Relaxed structures from a DFT study of interstitial H near the interface of orthorhombic Hf0.5Zr0.5O2(100) on amorphous Al2O3

They can include metastable forms and reference structures, such as a clean host or a free molecule. Learned potentials proposed many of the starting structures, and made any amorphous part.

A periodic cell (Al54HHf25O181Zr25, charge -1), relaxed in r2SCAN:
286
Lattice="11.3069 0 0 0.0483 11.343 0 0 0 24.4208" pbc="T T T"
O 7.111 3.958 0.026
O 6.192 1.596 0.074
O 3.617 8.181 0.112
O 7.53 8.684 0.109
O 4.482 10.778 0.089
O 1.382 3.403 0.152
O 4.692 4.48 0.216
O 8.62 6.115 0.154
O 10.081 10.075 0.381
O 8.995 2.176 0.509
O 11.127 6.448 0.509
O 1.81 10.983 0.522
Zr 6.421 11.102 0.938
Zr 1.908 1.647 1.132
Zr 8.863 4.248 1.146
Zr 4.139 6.388 1.054
Zr 11.101 8.315 1.234
Hf 1.074 5.065 1.415
Hf 9.875 0.612 1.549
Hf 5.538 3.042 1.454
Hf 7.55 7.212 1.505
Hf 3.252 9.734 1.46
O 3.786 1.822 1.787
O 8.166 10.944 1.957
O 10.651 4.038 2.065
O 1.551 8.595 2.062
O 5.929 6.16 2.219
O 9.439 7.918 2.415
O 0.415 1.135 2.493
O 2.794 5.638 2.523
O 5.091 10.211 2.463
O 7.307 3.409 2.552
O 6.063 1.216 2.69
O 3.867 7.998 2.729
O 1.631 3.395 2.774
O 8.368 5.668 2.792
O 10.574 10.268 2.858
O 0.371 6.408 3.09
O 7.092 8.535 3.104
O 2.645 10.938 3.118
O 9.392 1.756 3.216
O 4.872 3.935 3.209
Zr 4.351 0.642 3.724
Zr 8.803 9.659 3.715
Zr 11.146 2.891 3.785
Zr 2.113 7.433 3.794
Zr 6.587 5.13 3.869
Hf 7.556 1.843 4.075
Hf 3.069 4.086 4.114
Hf 9.88 6.368 4.078
Hf 5.326 8.657 4.092
Hf 0.804 10.899 4.102
O 3.167 2.02 4.613
O 0.937 8.861 4.641
O 7.708 11.116 4.616
O 9.994 4.336 4.653
O 5.434 6.615 4.69
O 0.14 1.278 5.13
O 2.406 5.825 5.127
O 9.21 8.096 5.09
O 4.684 10.393 5.119
O 6.933 3.531 5.184
O 5.797 1.306 5.362
O 1.307 3.551 5.401
O 8.088 5.836 5.382
O 3.552 8.129 5.381
O 10.355 10.372 5.427
O 8.83 2.018 5.827
O 4.345 4.29 5.833
O 11.123 6.563 5.805
O 6.62 8.85 5.804
O 2.083 11.079 5.831
Zr 1.954 1.787 6.417
Zr 8.733 4.085 6.426
Zr 4.225 6.369 6.418
Zr 10.998 8.635 6.412
Zr 6.499 10.91 6.399
Hf 9.97 0.614 6.731
Hf 0.958 5.142 6.728
Hf 7.759 7.426 6.726
Hf 5.491 2.873 6.755
Hf 3.259 9.701 6.755
O 6.08 6.254 7.248
O 3.789 1.708 7.283
O 10.573 3.979 7.29
O 1.534 8.578 7.287
O 8.309 10.815 7.308
O 0.45 1.107 7.738
O 2.73 5.656 7.713
O 7.257 3.41 7.777
O 9.52 7.945 7.765
O 5.053 10.199 7.799
O 6.151 1.147 8.032
O 1.6 3.389 8.044
O 8.446 5.671 7.996
O 3.904 7.957 8.008
O 10.643 10.199 8.025
O 0.368 6.292 8.444
O 9.386 1.755 8.485
O 4.891 3.981 8.479
O 7.159 8.509 8.465
O 2.682 10.801 8.492
Zr 6.617 5.16 9.031
Zr 2.122 7.385 9.015
Zr 4.407 0.565 9.081
Zr 11.094 2.864 9.056
Zr 8.823 9.739 9.112
Hf 0.815 10.831 9.294
Hf 3.093 4.009 9.366
Hf 9.878 6.41 9.355
Hf 5.39 8.585 9.441
Hf 7.589 1.832 9.46
O 5.368 6.534 9.833
O 3.178 1.966 9.907
O 0.948 8.815 9.926
O 10.073 4.383 9.991
O 7.713 11.173 10.014
O 2.404 5.729 10.243
O 0.172 1.203 10.312
O 6.979 3.586 10.387
O 9.293 8.13 10.428
O 4.718 10.319 10.504
O 8.063 5.893 10.556
O 10.332 10.445 10.605
O 5.725 1.348 10.703
O 1.295 3.475 10.706
O 3.513 8.028 10.666
O 6.787 8.887 11.035
O 8.899 2.052 11.159
O 4.315 4.243 11.186
O 11.1 6.622 11.172
O 2.081 10.944 11.155
Zr 1.882 1.579 11.535
Zr 8.629 4.178 11.673
Zr 4.086 6.253 11.666
Zr 11.044 8.776 11.66
Hf 0.781 5.062 11.856
Zr 6.489 10.826 11.881
Hf 7.887 7.425 11.982
Hf 10.04 0.637 12.148
Hf 3.272 9.521 12.062
Hf 5.367 2.761 12.184
O 5.919 6.812 12.342
O 3.419 2.023 12.73
O 10.463 4.132 12.659
O 2.307 5.897 12.739
O 8.585 10.691 12.665
O 1.491 8.498 12.797
O 0.405 1.654 12.95
O 7.11 3.448 12.979
O 8.359 5.73 13.125
O 5.005 9.657 13.078
O 11.168 10.377 13.097
O 6.005 1.082 13.225
O 9.687 8.105 13.155
O 3.808 7.566 13.484
H 6.727 10.383 13.682
O 9.419 2.008 13.893
Al 5.611 7.781 13.881
O 7.396 8.251 13.858
O 2.833 10.461 13.882
Al 10.967 2.99 13.954
O 1.364 3.859 13.954
O 4.407 3.869 14.087
Al 2.096 7.132 14.069
Al 8.672 9.555 14.097
Al 2.914 2.924 14.174
Al 1.19 9.918 14.222
Al 7.903 2.746 14.369
O 0.315 6.371 14.502
Al 6.507 0.265 14.762
Al 7.695 5.764 14.76
O 5.949 6.098 14.811
Al 10.193 7.367 14.761
Al 4.223 9.966 14.948
Al 4.48 5.204 15.189
O 1.613 8.426 15.298
O 8.073 4.156 15.436
Al 0.963 4.953 15.424
O 2.747 5.801 15.393
O 10.114 9.041 15.431
O 8.024 10.648 15.367
O 7.021 1.782 15.486
O 2.448 2.077 15.545
O 5.289 8.545 15.468
O 10.793 3.878 15.601
O 0.786 10.989 15.663
O 8.936 6.609 15.76
O 5.15 11.282 15.765
Al 1.718 0.9 16.497
O 3.264 9.958 16.494
Al 11.058 9.958 16.626
Al 9.359 4.007 16.66
O 4.469 4.89 16.943
Al 2.257 8.649 16.945
Al 6.147 8.162 16.969
Al 8.293 10.314 17.043
Al 7.341 1.968 17.175
O 1.171 5.205 17.248
O 9.098 2.333 17.252
O 6.664 6.472 17.423
O 7.884 8.639 17.354
Al 4.396 11.003 17.45
Al 2.933 5.653 17.46
O 9.897 10.894 17.556
O 0.533 1.437 17.732
Al 8.569 6.89 17.684
O 7.362 0.301 17.808
O 3.106 7.375 17.774
O 0.771 9.162 17.836
O 2.831 0.625 17.856
O 6.474 3.212 17.906
Al 5.967 4.857 17.888
O 5.355 9.41 17.913
O 8.976 5.079 18.007
Al 10.176 1.248 18.146
O 10.349 7.144 18.272
Al 0.228 5.838 18.614
O 5.087 0.294 18.988
Al 1.681 1.083 19.167
O 3.12 5.338 19.294
Al 0.068 8.33 19.316
Al 6.903 0.094 19.498
O 1.226 6.98 19.512
Al 4.992 9.217 19.593
O 5.877 4.95 19.656
O 7.988 6.821 19.721
O 10.171 2.061 19.756
O 1.669 2.831 19.758
O 10.845 4.705 19.778
Al 3.067 7.232 19.756
O 3.219 9.197 19.832
O 4.989 7.48 19.869
Al 9.037 5.127 19.961
O 0.547 11.196 19.983
O 9.848 8.903 20.138
O 8.706 0.127 20.163
Al 3.044 3.878 20.24
O 4.444 2.838 20.303
O 8.125 3.681 20.32
Al 6.312 6.469 20.334
Al 4.471 1.081 20.43
O 6.776 1.632 20.378
Al 0.061 3.161 20.402
Al 6.269 3.384 20.442
O 6.397 9.996 20.357
O 2.79 0.542 20.507
Al 8.577 1.942 20.651
Al 2.064 10.243 20.744
Al 10.251 10.601 20.664
O 0.841 8.937 20.977
Al 8.914 7.703 21.14
O 9.319 5.991 21.565
O 3.049 7.165 21.81
O 2.505 4.29 21.934
O 5.016 0.3 21.965
O 7.75 8.716 22.039
O 0.192 2.737 22.115
O 6.426 6.263 22.072
Al 6.333 10.291 22.105
O 6.197 3.537 22.26
O 8.715 2.067 22.419
O 0.468 6.351 22.44
Al 0.279 8.113 22.412
O 2.791 10.097 22.416
O 10.321 10.564 22.418
Al 2.128 5.899 22.643
O 5.303 8.895 22.57
Al 3.599 8.552 22.803
Al 1.774 2.971 22.904
O 9.872 7.987 22.898
Al 3.65 0.144 23.096
Al 6.598 7.781 23.114
Al 10.059 5.997 23.291
O 2.724 1.597 23.377
Al 7.242 2.503 23.356
Al 10.169 2.462 23.431
Al 6.043 4.989 23.397
Al 8.855 9.585 23.409
O 7.439 10.872 23.39
O 10.036 4.221 23.77
O 0.823 8.93 23.838
Al 0.257 10.675 23.825
O 11.146 1.094 24.234
O 5.915 6.684 24.327
O 2.416 5.834 24.373

A periodic cell (Al54HHf25O181Zr25, charge +1), relaxed in r2SCAN:
286
Lattice="11.3069 0 0 0.0483 11.343 0 0 0 24.4208" pbc="T T T"
O 6.203 1.591 0.089
O 7.109 3.966 0.053
O 3.617 8.187 0.103
O 7.502 8.717 0.118
O 4.489 10.772 0.088
O 1.396 3.413 0.171
O 4.691 4.483 0.217
O 8.618 6.132 0.153
O 10.074 10.095 0.369
O 8.968 2.179 0.476
O 11.127 6.461 0.513
O 1.814 10.991 0.517
Zr 6.426 11.09 0.933
Zr 4.14 6.389 1.045
Zr 1.914 1.65 1.138
Zr 8.866 4.264 1.142
Zr 11.097 8.337 1.221
Hf 1.073 5.074 1.413
Hf 9.871 0.626 1.537
Hf 5.542 3.041 1.452
Hf 7.542 7.222 1.497
Hf 3.251 9.734 1.454
O 3.791 1.82 1.801
O 8.172 10.95 1.961
O 10.652 4.035 2.064
O 1.549 8.593 2.056
O 5.928 6.169 2.225
O 9.442 7.925 2.41
O 0.412 1.139 2.492
O 2.797 5.639 2.523
O 5.09 10.211 2.465
O 7.311 3.412 2.562
O 6.069 1.214 2.696
O 3.868 7.998 2.724
O 1.632 3.396 2.782
O 8.369 5.676 2.788
O 10.585 10.268 2.838
O 0.376 6.398 3.101
O 7.097 8.541 3.107
O 2.645 10.941 3.115
O 9.392 1.761 3.211
O 4.878 3.935 3.217
Zr 4.353 0.643 3.713
Zr 8.81 9.664 3.696
Zr 11.146 2.896 3.775
Zr 2.118 7.427 3.778
Zr 6.59 5.13 3.858
Hf 7.555 1.848 4.065
Hf 3.072 4.085 4.106
Hf 9.88 6.374 4.064
Hf 5.327 8.658 4.079
Hf 0.804 10.902 4.083
O 3.17 2.02 4.622
O 0.944 8.862 4.636
O 7.711 11.117 4.616
O 9.997 4.341 4.656
O 5.44 6.615 4.697
O 0.147 1.28 5.13
O 2.413 5.824 5.129
O 9.216 8.099 5.087
O 4.688 10.392 5.118
O 6.938 3.536 5.194
O 5.8 1.309 5.366
O 1.307 3.553 5.406
O 8.091 5.839 5.381
O 3.552 8.129 5.375
O 10.359 10.376 5.409
O 8.841 2.025 5.826
O 4.343 4.288 5.844
O 11.125 6.564 5.811
O 6.619 8.849 5.809
O 2.082 11.078 5.835
Zr 1.956 1.787 6.399
Zr 8.749 4.09 6.406
Zr 4.228 6.366 6.402
Zr 11.014 8.632 6.377
Zr 6.513 10.905 6.377
Hf 9.987 0.62 6.702
Hf 5.499 2.878 6.74
Hf 0.965 5.145 6.716
Hf 7.763 7.423 6.707
Hf 3.259 9.697 6.73
O 3.793 1.712 7.292
O 10.585 3.982 7.298
O 6.083 6.259 7.257
O 1.541 8.566 7.286
O 8.334 10.807 7.286
O 0.457 1.109 7.744
O 2.734 5.653 7.719
O 7.27 3.41 7.783
O 9.529 7.95 7.764
O 5.051 10.199 7.793
O 6.161 1.15 8.031
O 8.454 5.674 7.996
O 3.904 7.952 8.001
O 10.676 10.193 8.002
O 1.616 3.384 8.053
O 9.406 1.76 8.48
O 4.904 3.982 8.496
O 0.373 6.277 8.461
O 7.171 8.514 8.473
O 2.686 10.801 8.503
Zr 4.397 0.58 9.037
Zr 11.107 2.867 9.043
Zr 6.627 5.168 9.021
Zr 2.115 7.382 9.001
Zr 8.888 9.696 9.032
Hf 0.821 10.83 9.287
Hf 7.609 1.885 9.398
Hf 3.096 4.017 9.351
Hf 9.881 6.384 9.357
Hf 5.375 8.598 9.384
O 5.378 6.554 9.839
O 3.203 1.973 9.931
O 0.93 8.811 9.922
O 7.738 11.169 9.918
O 10.045 4.353 9.994
O 0.182 1.196 10.324
O 2.441 5.731 10.251
O 6.998 3.592 10.386
O 9.283 8.113 10.425
O 4.741 10.344 10.496
O 8.062 5.883 10.563
O 10.306 10.434 10.609
O 5.769 1.352 10.713
O 1.308 3.491 10.73
O 3.515 8.069 10.658
O 6.729 8.892 11.059
O 8.868 1.999 11.174
O 4.353 4.229 11.234
O 11.113 6.6 11.2
O 2.079 10.923 11.188
Zr 1.89 1.587 11.519
Zr 4.12 6.28 11.623
Zr 11.04 8.751 11.643
Zr 6.638 10.886 11.61
Zr 8.639 4.161 11.671
Hf 0.826 5.066 11.917
Hf 7.867 7.408 11.972
Hf 3.297 9.55 12.06
Hf 10.048 0.625 12.162
Hf 5.362 2.759 12.205
O 5.93 6.728 12.384
O 10.472 4.104 12.665
O 2.391 5.958 12.743
O 8.464 10.677 12.691
O 3.455 1.928 12.757
O 1.506 8.524 12.789
O 0.421 1.631 12.946
O 7.118 3.382 13.002
O 8.344 5.714 13.132
O 9.636 8.085 13.139
O 11.12 10.347 13.102
O 6.118 0.904 13.238
O 5.097 10.076 13.159
H 4.992 11.059 13.254
O 3.888 7.777 13.42
O 7.304 8.311 13.801
O 9.456 1.943 13.91
O 1.397 3.88 13.888
O 2.85 10.413 13.922
Al 10.996 2.965 13.961
Al 5.653 7.598 13.986
O 4.426 3.752 14.143
Al 2.145 7.172 14.061
Al 8.66 9.5 14.078
Al 2.897 2.862 14.176
Al 1.176 9.912 14.216
Al 7.954 2.698 14.378
O 0.325 6.366 14.462
Al 10.181 7.343 14.739
Al 7.733 5.666 14.785
O 5.962 5.989 14.848
Al 6.417 0.34 14.898
Al 4.141 9.886 15.091
Al 4.474 5.096 15.236
O 2.791 5.817 15.341
O 1.62 8.418 15.302
O 7.786 10.546 15.268
O 8.169 4.092 15.447
Al 0.994 4.959 15.403
O 10.054 9.044 15.386
O 7.001 1.826 15.521
O 2.297 2.096 15.539
O 5.254 8.484 15.494
O 10.852 3.84 15.605
O 0.76 10.972 15.646
O 8.913 6.612 15.737
O 5.04 11.29 15.793
Al 1.612 0.916 16.529
O 3.212 9.934 16.598
Al 11.001 9.961 16.598
Al 9.432 3.93 16.71
O 4.43 4.846 16.984
Al 6.105 8.136 17.033
Al 2.195 8.621 16.988
Al 8.198 10.289 16.974
Al 7.344 1.993 17.217
O 1.182 5.247 17.223
O 9.09 2.289 17.341
O 7.844 8.613 17.328
O 6.638 6.443 17.44
O 9.795 10.871 17.449
Al 2.932 5.659 17.515
Al 4.325 11.028 17.515
O 7.264 0.285 17.732
Al 8.559 6.875 17.683
O 0.427 1.366 17.78
O 3.123 7.38 17.775
O 0.709 9.176 17.82
O 2.784 0.682 17.852
O 6.449 3.218 17.925
Al 5.931 4.85 17.937
O 5.349 9.44 17.926
O 9.02 5.072 17.991
Al 10.077 1.131 18.322
O 10.329 7.168 18.254
Al 0.218 5.872 18.593
O 5.05 0.308 19.023
Al 1.629 1.115 19.178
O 3.116 5.365 19.325
Al 11.341 8.349 19.312
Al 6.887 0.127 19.452
O 1.225 7.024 19.474
Al 5.01 9.245 19.619
O 1.684 2.872 19.742
O 5.843 4.947 19.695
O 7.988 6.812 19.714
O 10.217 2.164 19.814
O 10.867 4.774 19.797
Al 3.067 7.26 19.779
O 3.226 9.222 19.84
O 8.838 0.223 19.909
O 5.006 7.503 19.866
Al 9.053 5.152 19.969
O 0.518 11.198 19.972
O 9.816 8.918 20.138
O 4.455 2.838 20.335
O 8.114 3.727 20.317
Al 3.065 3.894 20.257
Al 6.311 6.469 20.347
O 6.448 10.034 20.349
O 6.837 1.633 20.365
Al 0.105 3.244 20.434
O 2.741 0.565 20.514
Al 4.418 1.089 20.457
Al 6.276 3.381 20.48
Al 8.616 2.017 20.636
Al 2.05 10.256 20.746
Al 10.254 10.601 20.659
O 0.815 8.955 20.971
Al 8.903 7.71 21.151
O 9.313 6.006 21.577
O 3.036 7.189 21.797
O 2.53 4.31 21.945
O 4.997 0.303 21.961
O 7.738 8.717 22.045
O 0.234 2.784 22.137
O 6.416 6.264 22.083
Al 6.323 10.312 22.102
O 6.236 3.516 22.289
O 8.749 2.07 22.4
O 0.467 6.362 22.437
Al 0.274 8.12 22.41
O 2.776 10.113 22.416
O 10.28 10.594 22.406
O 5.292 8.908 22.541
Al 2.128 5.916 22.642
Al 3.589 8.57 22.799
Al 1.809 2.997 22.927
O 9.869 8.006 22.902
Al 3.642 0.148 23.113
Al 6.58 7.793 23.114
Al 10.058 6.012 23.297
O 2.744 1.614 23.395
Al 7.303 2.489 23.402
Al 10.194 2.479 23.417
Al 6.052 4.981 23.402
Al 8.844 9.6 23.405
O 7.439 10.893 23.371
O 10.035 4.234 23.776
O 0.816 8.952 23.825
Al 0.248 10.694 23.813
O 11.15 1.11 24.232
O 5.919 6.693 24.336
O 2.413 5.846 24.372

A periodic cell (Al54HHf25O181Zr25, charge -1), relaxed in r2SCAN:
286
Lattice="11.3069 0 0 0.0483 11.343 0 0 0 24.4208" pbc="T T T"
O 6.198 1.602 0.083
O 7.115 3.977 0.051
O 3.62 8.188 0.101
O 7.519 8.7 0.102
O 4.492 10.773 0.08
O 1.399 3.414 0.165
O 4.692 4.488 0.209
O 8.626 6.127 0.155
O 10.08 10.085 0.37
O 8.954 2.177 0.461
O 11.132 6.459 0.5
O 1.821 10.996 0.501
Zr 6.421 11.113 0.95
Zr 1.921 1.655 1.141
Zr 4.147 6.396 1.052
Zr 8.869 4.264 1.156
Zr 11.105 8.326 1.233
Hf 1.081 5.077 1.419
Hf 9.874 0.627 1.542
Hf 5.548 3.055 1.456
Hf 7.55 7.224 1.502
Hf 3.26 9.741 1.458
O 3.797 1.832 1.783
O 8.175 10.954 1.947
O 10.663 4.033 2.049
O 1.56 8.604 2.049
O 5.939 6.161 2.213
O 9.446 7.931 2.406
O 0.42 1.144 2.484
O 2.806 5.645 2.517
O 5.098 10.221 2.454
O 7.321 3.418 2.553
O 6.075 1.224 2.685
O 3.878 8.007 2.716
O 1.64 3.406 2.781
O 8.377 5.682 2.788
O 10.581 10.283 2.84
O 0.379 6.419 3.076
O 7.102 8.55 3.091
O 2.651 10.956 3.099
O 9.399 1.775 3.192
O 4.885 3.942 3.209
Zr 4.366 0.65 3.726
Zr 8.814 9.669 3.712
Zr 11.162 2.899 3.789
Zr 2.129 7.439 3.787
Zr 6.597 5.14 3.876
Hf 7.567 1.859 4.074
Hf 3.085 4.091 4.122
Hf 9.891 6.38 4.076
Hf 5.339 8.666 4.09
Hf 0.813 10.913 4.091
O 3.184 2.025 4.611
O 10.019 4.35 4.641
O 0.956 8.874 4.625
O 7.721 11.129 4.606
O 5.448 6.627 4.681
O 0.153 1.289 5.118
O 2.421 5.834 5.112
O 9.226 8.108 5.08
O 4.697 10.402 5.101
O 6.951 3.542 5.179
O 5.808 1.319 5.349
O 1.334 3.553 5.412
O 8.112 5.842 5.378
O 3.562 8.137 5.362
O 10.373 10.384 5.407
O 8.857 2.031 5.803
O 4.362 4.298 5.833
O 11.145 6.576 5.793
O 6.637 8.859 5.787
O 2.093 11.093 5.82
Zr 1.994 1.791 6.433
Zr 8.761 4.096 6.425
Zr 4.236 6.383 6.42
Zr 11.014 8.643 6.395
Zr 6.519 10.924 6.392
Hf 10.005 0.631 6.714
Hf 0.977 5.154 6.724
Hf 7.77 7.435 6.724
Hf 3.241 9.698 6.74
Hf 5.507 2.878 6.76
O 6.097 6.26 7.231
O 3.824 1.722 7.303
O 10.606 3.999 7.28
O 1.537 8.566 7.276
O 8.341 10.807 7.278
O 0.478 1.11 7.719
O 2.741 5.67 7.691
O 5.026 10.187 7.743
O 7.274 3.442 7.754
O 9.55 7.95 7.756
O 6.249 1.15 7.987
O 8.471 5.689 7.998
O 3.913 7.96 7.99
O 10.659 10.207 8.008
O 1.635 3.389 8.063
O 9.429 1.829 8.427
O 0.386 6.274 8.448
O 7.18 8.505 8.449
O 4.914 3.996 8.496
O 2.692 10.766 8.512
Zr 6.626 5.213 9.028
Zr 2.148 7.359 9.006
Zr 4.511 0.487 9.096
Zr 11.126 2.876 9.056
Zr 8.848 9.719 9.051
Hf 0.838 10.789 9.296
Hf 7.648 1.921 9.391
Hf 3.13 3.935 9.396
Hf 9.901 6.414 9.362
Hf 5.371 8.722 9.412
O 5.398 6.574 9.854
O 0.914 8.755 9.894
O 3.238 1.932 9.984
O 10.095 4.396 9.992
O 8.054 11.325 10.023
O 2.453 5.685 10.237
O 0.184 1.188 10.27
O 7.06 3.641 10.338
O 9.29 8.135 10.431
O 8.087 5.918 10.565
O 10.378 10.407 10.625
O 5.811 1.424 10.66
O 1.312 3.455 10.738
O 3.477 8.04 10.661
O 4.501 10.37 10.707
O 6.749 8.882 11.032
O 8.963 2.124 11.167
O 4.374 4.221 11.246
O 11.123 6.602 11.198
O 1.946 10.843 11.242
Zr 6.565 10.857 11.435
Zr 1.875 1.514 11.51
Zr 4.128 6.277 11.61
Zr 11.059 8.749 11.649
Zr 8.65 4.18 11.656
Hf 0.827 5.049 11.889
Hf 7.872 7.421 11.979
Hf 9.993 0.592 12.106
Hf 3.278 9.511 12.123
Hf 5.318 2.7 12.221
O 5.921 6.783 12.388
O 10.473 4.144 12.679
O 2.375 5.938 12.745
O 8.459 10.687 12.674
O 3.408 1.93 12.776
O 1.461 8.491 12.841
O 0.374 1.623 12.916
O 7.087 3.353 12.972
O 8.319 5.712 13.14
O 9.643 8.077 13.143
O 11.07 10.339 13.147
O 5.989 0.861 13.207
H 5.143 10.981 13.247
O 5.086 9.971 13.3
O 3.854 7.743 13.452
O 7.331 8.289 13.841
O 9.428 1.965 13.918
Al 10.968 2.955 13.934
O 1.372 3.868 13.913
O 2.805 10.432 13.947
Al 5.643 7.643 13.984
Al 8.668 9.526 14.046
Al 2.111 7.155 14.071
Al 2.868 2.86 14.186
O 4.396 3.752 14.164
Al 1.142 9.909 14.225
Al 7.931 2.721 14.361
O 0.305 6.364 14.5
Al 10.163 7.345 14.743
Al 7.705 5.691 14.782
O 5.938 6.006 14.844
Al 6.399 0.323 14.851
Al 4.151 9.904 15.064
Al 4.457 5.109 15.227
O 1.589 8.412 15.326
O 7.782 10.553 15.257
Al 0.959 4.941 15.407
O 2.767 5.811 15.374
O 10.031 9.034 15.416
O 6.982 1.813 15.482
O 8.115 4.105 15.453
O 5.239 8.475 15.522
O 2.3 2.098 15.568
O 10.816 3.835 15.606
O 0.743 10.966 15.671
O 8.905 6.599 15.755
O 5.052 11.293 15.815
Al 1.608 0.904 16.53
O 3.219 9.93 16.589
Al 10.993 9.943 16.611
Al 9.397 3.937 16.693
O 4.429 4.855 16.981
Al 6.1 8.135 17.035
Al 2.193 8.628 16.985
Al 8.197 10.284 16.951
Al 7.321 1.979 17.179
O 1.163 5.225 17.233
O 9.067 2.29 17.324
O 7.838 8.614 17.337
O 6.636 6.441 17.449
Al 2.916 5.658 17.483
O 9.79 10.868 17.459
Al 4.327 11.019 17.508
O 7.269 0.281 17.728
Al 8.554 6.871 17.672
O 0.425 1.368 17.784
O 3.1 7.377 17.787
O 0.709 9.174 17.841
O 2.773 0.66 17.861
O 6.439 3.206 17.907
Al 5.928 4.841 17.925
O 5.345 9.433 17.942
O 9.006 5.066 17.997
Al 10.068 1.143 18.291
O 10.323 7.158 18.262
Al 0.21 5.859 18.595
O 5.049 0.319 19.013
Al 1.624 1.102 19.18
O 3.108 5.355 19.312
Al 11.339 8.338 19.319
Al 6.879 0.123 19.445
O 1.212 7.006 19.489
Al 5.003 9.231 19.628
O 1.676 2.861 19.744
O 5.844 4.937 19.688
O 7.984 6.808 19.719
O 10.202 2.15 19.802
O 10.857 4.759 19.797
Al 3.058 7.246 19.767
O 3.222 9.212 19.846
O 8.814 0.21 19.932
O 4.999 7.489 19.867
Al 9.044 5.146 19.965
O 0.517 11.195 19.987
O 9.816 8.914 20.139
Al 3.055 3.891 20.25
O 4.446 2.837 20.339
O 8.108 3.718 20.315
Al 6.309 6.46 20.341
O 6.822 1.63 20.364
Al 0.092 3.227 20.427
O 6.431 10.037 20.352
O 2.741 0.557 20.514
Al 4.418 1.086 20.453
Al 6.27 3.377 20.487
Al 8.603 2.003 20.632
Al 2.047 10.249 20.748
Al 10.244 10.599 20.66
O 0.816 8.946 20.973
Al 8.903 7.704 21.152
O 9.312 5.998 21.575
O 3.037 7.182 21.797
O 2.521 4.308 21.939
O 4.991 0.302 21.961
O 7.737 8.716 22.035
O 0.227 2.774 22.13
O 6.417 6.261 22.077
Al 6.319 10.316 22.106
O 6.24 3.517 22.292
O 8.747 2.066 22.393
O 0.467 6.356 22.432
Al 0.273 8.114 22.412
O 2.778 10.106 22.413
O 10.28 10.589 22.406
O 5.293 8.903 22.536
Al 2.128 5.913 22.645
Al 3.59 8.564 22.799
Al 1.801 2.995 22.923
O 9.867 8 22.891
Al 3.635 0.146 23.113
Al 6.586 7.791 23.11
Al 10.058 6.004 23.3
O 2.741 1.615 23.38
Al 7.316 2.495 23.415
Al 10.188 2.475 23.416
Al 6.052 4.983 23.405
Al 8.843 9.596 23.409
O 7.439 10.889 23.371
O 10.033 4.228 23.768
O 0.817 8.947 23.824
Al 0.249 10.688 23.818
O 11.143 1.107 24.229
O 5.919 6.696 24.328
O 2.417 5.848 24.37
